{"formula": "Ca3MgZn2N2Sb2", "sg": "Pm", "xc": "hybrid DFT (HSE06)", "calculated minimum direct energy gap [eV]": 0.809}